Computed values

1. monoclinic Ga2O3, nearest-neighbor F_{O}–Ca_{Ga} pair, charge +1, spin 1/2, on the O site with 3 Ga at a mean 1.91 Å and the Ga site with 6 O at a mean 2.00 Å, about C1 symmetry, nucleus: Ca with 5 O at 2.13 to 2.31 Å and 1 F at 2.24 Å, part of the defect, 2.31 Å from the atom with the most spin: DD-PBE0 on HSE06 geometries (remark: the isotropic part lacks core polarization) isotropic ⁴³Ca hyperfine coupling a 2.17 MHz, axial ⁴³Ca hyperfine coupling b (A∥ = a + 2b) -0.49 MHz
2. alpha-Al2O3 in R-3c, Ca on Al's site next to Zr on Al's site, charge -1, spin 1/2, about C3 symmetry, nucleus: Ca with 6 O at 2.09 to 2.29 Å, part of the defect, 2.84 Å from the atom with the most spin: r2SCAN on HSE06 geometries (remark: the isotropic part lacks core polarization) isotropic ⁴³Ca hyperfine coupling a -3.00 MHz, axial ⁴³Ca hyperfine coupling b (A∥ = a + 2b) -0.72 MHz